Calculated properties

Au on Si's site with added H near the interface of SiO2 on Si0.75Ge0.25(001) strained to Si, 3.6 Å into the Si0.75Ge0.25 from interface 1 by HISS (remark: one site in one model; one charge is only metastable; not checked against measurements) -> E(+1/0) − E<sub>V</sub>, with E<sub>V</sub> of Si<sub>0.75</sub>Ge<sub>0.25</sub> -0.01 eV
Si<sub>2</sub>H<sub>6</sub> on unpassivated GaN(10-10), not dissociated, surface concentration 1.01E14 cm-2 by r2SCAN+rVV10 (remark: at best metastable, as a reacted form is lower in r2SCAN+rVV10; some Bader basins are ill defined) -> net QTAIM charge of the adsorbate 0.01 e
Mo(110)/m-HfO<sub>2</sub>(010)/Mo(110) stack with 5.6 extra O atoms per nm², interstitial H (3.3 Å into the electrode from the electrode's outer plane; nearest its centre are H at 0.0 Å, Mo at 1.8 Å and Mo at 1.8 Å) in a stack by PBEsol on r2SCAN geometries (remark: atoms' shifts narrowly missed their lab check; one small model of the interface) -> defect-induced Mo 3d core-level binding energy shift (initial-state approximation, mean of 3 atoms at 3.5 Å from the defect centre) 0.02 eV, initial-state Mo 3d BE with the defect minus that without it, for one atom 3.6 Å from the defect center 0.02 eV, defect-induced Mo 3d core-level binding energy shift (initial-state approximation, mean of 3 atoms at 3.7 Å from the defect centre) 0.02 eV, initial-state Mo 3d BE with the defect minus that without it, for one atom 3.8 Å from the defect center 0.00 eV
substitutional N on the Si site near the Si(001) surface covered with HfO<sub>2</sub>, interface 1 (HfO<sub>2</sub> on the upper Si(001) face), 2.1 Å into the Si by DFT-r2SCAN (remark: one site in one model; includes a wider rearrangement of the stack; the same calculation in HSE06 missed its lab check) -> thermodynamic charge-state transition energy (0/-1) from the top of the silicon valence band 0.51 eV
amorphous HfO<sub>2</sub> with a surface OH density of 6.7 nm⁻², reaction O-H* + TiCl4 → O-TiCl3* + HCl (first ligand exchange), calculated in a cell of 1.19 square nanometers by rev-vdW-DF2//r2SCAN+rVV10 (remark: not checked against measurements; one patch of a glass that a learned potential made) -> binding energy of the reactant to the surface (negative if bound) -1.75 eV, energy of the separated products relative to the separated reactants -0.63 eV, E<sub>rxn</sub> at the preferred site among those considered (non-interacting reactants to non-interacting products) -1.20 eV
As DB (backed by 2 Ga + 1 In) near the Al<sub>2</sub>O<sub>3</sub>/In<sub>0.5</sub>Ga<sub>0.5</sub>As(110) interface, 1.0 Å into the In0.5Ga0.5As from interface 1, the upper (110) face of In0.5Ga0.5As against Al2O3, total charge 0, reaction: among the atoms of As• + HCl, a step that breaks As-Ga, Al-O, Al-O, Al-O, Al-Cl and O-H and forms As-Cl, Ga-O, Al-O, Al-H, O-Al, Al-O and Al-H by LC-ωPBE (remark: one path at one site in one model; may include a change elsewhere in the stack; the reactants have a lower arrangement; not checked against measurements) -> E<sub>IS</sub> relative to neutral DB + HCl(g) -1.05 eV
Ba-W co-doped Pbcn HfO<sub>2</sub> (6.25 cat.% Ba, 6.25 cat.% W), no applied stress, one SQS realization with cell contents Hf<sub>28</sub>Ba<sub>2</sub>W<sub>2</sub>O<sub>64</sub> by r2SCAN+rVV10 (remark: not checked against measurements) -> smallest of the three pseudocubic lattice parameters 4.981 Å, intermediate pseudocubic lattice parameter 5.177 Å, maximum pseudocubic lattice parameter 5.669 Å
amorphous In-Ga-Zn oxide (In:Ga:Zn = 3:1:2), In atom (bonded to 6 O; 3.62 Å from the defect) (the lower in coupling of 2 such) at interstitial H (charge -1; as H on metal; nearest metals Ga at 1.7 Å, In at 1.9 Å, In at 2.3 Å, Zn at 3.2 Å and Ga at 3.5 Å) by HSE06 on r2SCAN geometries (remark: such values missed their lab check, which had only other elements; a learned potential made the glass; usually not the lowest form at this charge) -> ¹¹⁵In quadrupole coupling C_Q (eQV_zz/h) -303 MHz
CH<sub>2</sub>C(CH)NH* dissociating to CH<sub>2</sub>C(CH)N* + H* on Al/Cu-terminated θ-CuAl<sub>2</sub>(101) by harmonic transition-state theory on rev-vdW-DF2 (remark: this method missed its lab check on barriers) -> lg(k<sub>rev</sub>/s⁻¹) at 300 °C, site-normalised, unit coverages 0.3
reaction Ru(CH3)Cp(CO)2* → Ru(CH3)(CO)2* + (Cp)* on Ru(0001) precovered with 7.5 NH per nm², 1.59 nm² of surface per periodic cell by rev-vdW-DF2 (remark: this method missed its lab check on clean surfaces' barriers; the layer has a lower arrangement that the search missed; DFT didn't follow the whole path; an earlier saddle may be higher) -> E<sub>TS</sub> − E<sub>IS</sub>, with the adsorbed reactant as initial state 1.74 eV, TS energy vs. gas-phase reactant -0.44 eV
β-Si3N4(0001) with 6.0 NH2 and 6.0 NH per nm², band of the antisymmetric B-H stretch of BH2 bonded to B and N (2 modes per cell) at the reacting site after the step N-H* + B2H6 → N-B2H5* + H2, 1.5 nm² cell by DFT-PBEsol (remark: not checked against measurements; the product may have lower forms; rough, from few k-points) -> integrated IR absorption intensity per cell, summed over both in-plane polarisations 330 km/mol
gaseous AsH2(OEt), name: ethoxyarsine by binary-encounter-Bethe (BEB) theory on G0W0 levels//ωB97X-D3(BJ) (remark: not checked against measurements) -> electron-impact total ionization cross section (TICS) at 100 eV 11.9 Å², electron-impact total ionization cross section (TICS) at 200 eV 9.32 Å², electron-impact total ionization cross section (TICS) at 500 eV 5.43 Å², electron-impact total ionization cross section (TICS) at 1000 eV 3.28 Å²